Calculated properties

Formula & Case & Method & Remark & Quadrupole coupling C_Q of ²H [MHz] & Field-gradient asymmetry η \\
\hline
amorphous InGaZnO4 & H atom (neighbours In at 1.82 Å (which has 4 O), In at 1.93 Å (5 O); nearest O at 2.54 and 2.61 Å) at an O vacancy holding two H (charge 0; as one H on metal and a hydroxyl; the missing O was bonded to 3 In; nearest metals In at 2.0 Å, In at 2.1 Å, In at 2.3 Å, Zn at 3.0 Å and Zn at 3.2 Å) & HSE06 on r2SCAN geometries & such values missed their lab check, which had only other elements; a learned potential made the glass; it may ionize in a larger cell; includes a lasting rearrangement of the glass & 0.065 & 0.18 \\